According to RPBE//r²SCAN+rVV10, the reaction BuPO3H2 → O2P(OH)Bu* + H* (by O-H scission; BuPO3H2 = butylphosphonic acid) on bare Ru(0001) slab (1.01 nm² cell) (remark: not checked against measurements) has a reaction energy with the products still adsorbed, referenced to the separated reactants of -0.70 eV.